{"compound": "HfTiW₄", "space_group": "#216", "system": "(311) surface", "method": "r2SCAN meta-GGA", "remark": "on the second side of (311), O next to Hf, H to Hf and W", "barrier to splitting adsorbed H2O in r2SCAN [eV]": 0.24, "transition-state energy for splitting H2O in r2SCAN [eV]": -0.888}
{"compound": "HfTi₂N", "space_group": "#20", "method": "r2SCAN meta-GGA", "formation energy [eV/atom]": -1.07}
{"compound": "rock salt NaF", "space_group": "#225", "method": "r2SCAN meta-GGA", "calculated band gap [eV]": 7.28, "observed": "band gap = 11.6 eV (NaCl structure)"}
{"compound": "Ni₃PdSi₄", "space_group": "#11", "system": "(012) surface", "method": "r2SCAN meta-GGA", "adsorption energy of H by r2SCAN [eV]": -0.65, "adsorption energy of S by r2SCAN [eV]": -1.205, "adsorption energy of H less that of S by r2SCAN [eV]": 0.55}
{"compound": "HfTaC₂", "space_group": "#166", "system": "(101̄4) surface", "method": "r2SCAN meta-GGA", "adsorption energy of whole NH3 in r2SCAN [eV]": -0.92}
{"compound": "V40C16Cl", "space_group": "P1", "system": "no spin", "method": "r2SCAN meta-GGA", "density [g/cm³]": 6.21, "cohesive energy [eV/atom]": 5.85, "states at Fermi level [per eV per atom]": 0.558}
{"compound": "Sr2MnTiO5", "space_group": "Ima2", "method": "r²SCAN+U", "shear modulus [GPa]": 60, "Young's modulus [GPa]": 155}
{"compound": "Ba₂CaO₃", "space_group": "#164", "method": "HSE06 hybrid DFT", "calculated least direct gap [eV]": 3.79, "calculated band gap with spin-orbit coupling [eV]": 3.64}